First-principles data

(2×1)-reconstructed Si(100) surface with one Si–NH2 and one Si–H per dimer, all Si–NH2 on the same side of the row, reacted HCl (split into Cl (with no bond to the surface) and H (on N)), areal coverage of 0.85 per square nanometer by r²SCAN on r²SCAN+rVV10 geometries (remark: other products may be lower) -> E_vac(with adsorbate) − E_vac(without adsorbate) -0.04 eV
hydroxylated α-Al2O3(0001), with 15.3 bridging OH per nm², intact adsorbed BBr3, coverage 0.73 per nm² by r²SCAN on r²SCAN+rVV10 geometries (remark: a bond of the surface opens) -> E_vac(with adsorbate) − E_vac(without adsorbate) 1.32 eV
α-cristobalite SiO2(101) surface with 2.4 OSi(CH3)3 and 2.4 OH groups per nm², intact adsorbed HfCl4, areal coverage of 0.61 per square nanometer by r²SCAN on r²SCAN+rVV10 geometries (remark: one of several forms of this termination) -> E_vac(with adsorbate) − E_vac(without adsorbate) 0.49 eV
non-crystalline HfO2 carrying 6.7 OH per nm² of surface, reacted F2 (split into 2 × F (on Hf)), areal coverage of 0.84 per square nanometer by r²SCAN on r²SCAN+rVV10 geometries (remark: one small patch, and a learned potential made the glass; other products may be lower) -> E_vac(with adsorbate) − E_vac(without adsorbate) 0.52 eV
β-Si3N4(0001) surface with 6.0 NH2 and 6.0 NH groups per nm², adsorbed product of the step N-H* + Ti(OiPr)4 → N-Ti(OiPr)3* + iPrOH, areal coverage of 0.67 per square nanometer by r²SCAN on r²SCAN+rVV10 geometries (remark: the product may have lower forms) -> E_vac(with adsorbate) − E_vac(without adsorbate) 0.08 eV